Calculated properties

## the gas-phase dissociation Fe(CO)5 → Fe(CO)4 + CO
ωB97M-V//ωB97X-D3(BJ) results
remark: not checked against measurements; the double hybrid and the other functionals disagree; a ground state's spin is unsure
bond cleavage energy at 0 K: 1.34 eV

## gas-phase dissociation Nb(NtBu)F → NbF + NtBu
r2SCAN-D4//ωB97X-D3(BJ) results
remark: not checked against measurements
bond cleavage energy at 0 K: 5.24 eV

## gas-phase dissociation Fe(acac) → Fe + acac, acac: acetylacetonato
r2SCAN-D4//ωB97X-D3(BJ) results
remark: not checked against measurements; a ground state's spin is unsure
bond cleavage energy at 0 K: 3.80 eV

## Zn + CF₃ dissociation channel of the isolated Zn(CF₃) molecule
CCSD(T)//ωB97X-D3(BJ) results
remark: not checked against measurements
bond cleavage energy at 0 K: 0.76 eV

## gas-phase bond fission of SiClBrI yielding SiClBr + I
B2GP-PLYP-D3(BJ)//ωB97X-D3(BJ) results
remark: not checked against measurements
bond cleavage energy at 0 K: 1.48 eV

## gas-phase dissociation AlCl2(OtBu) → AlCl(OtBu) + Cl
r2SCAN-D4//ωB97X-D3(BJ) results
remark: not checked against measurements
bond cleavage energy at 0 K: 4.95 eV

## the gas-phase dissociation GeBrI2 → GeI2 + Br
CCSD(T)//ωB97X-D3(BJ) results
remark: not checked against measurements
bond cleavage energy at 0 K: 1.60 eV

## gas-phase bond fission of CHClBr yielding CHCl + Br
r2SCAN-D4//ωB97X-D3(BJ) results
remark: not checked against measurements; a ground state's spin is unsure
bond cleavage energy at 0 K: 3.15 eV